Calculated properties

compound; symmetry; theory; formation energy [eV atom⁻¹]
monoclinic CoBe2Cl6; No. 15; r²SCAN+U; -1.4
monoclinic PtN2H8O2Cl2; No. 11; r²SCAN+rVV10; -0.7